hexagonal gallium selenide (P$\bar{6}$m2, No. 187), 2D sheet, 1 monolayer
functional: GLLB-SC
harmonic mean of the directional hole effective masses: 2.799 m0

orthorhombic NaGe$_2$N$_3$ (110) surface (Cmc2$_1$, No. 36), 15.1 Å thick film
functional: HSE06@PBE
calculated E$_{gap}$: 3.2 eV

rock-salt yttrium nitride (001) surface, 12.1 Å thick film
functional: DFT (LDA)
ionization potential: 3.5 eV

rucklidgeite (PbBi$_2$Te$_4$)
functional: rev-vdW-DF2
volume: 35 Å³/atom

trigonal rubidium hexafluorostannate (P$\bar{3}$, No. 147), neutral F vacancy, calculated in a cell of 27 atoms
functional: PBE+D3
total spin magnetic moment of the cell: 1 μB
highest spin magnetic moment among all atomic sites: 0.401 μB

monoclinic Ga$_4$Al$_2$P$_3$SbAs$_2$ (Cm, No. 8)
functional: DFT-PBE
average distance d$_{avg}$ from As to the 4 nearest atoms: 2.483 Å
average distance d$_{avg}$ from Sb to the 4 nearest atoms: 2.604 Å

monoclinic ZrTaSnS$_6$ (Cm, No. 8)
functional: PET-OMat-S (machine-learned potential)
remark: doubtful: it includes the strain energy of another functional's geometry
formation energy: -0.9 eV atom⁻¹

orthorhombic CoAuSi$_2$ (100) surface (Pmn2$_1$, No. 31), 3.5 Å thick film
functional: DFT-PBEsol
remark: doubtful
near-Fermi-level density of states (DOS, window half-width ≈ 0.2 eV): 0.367 states/eV per atom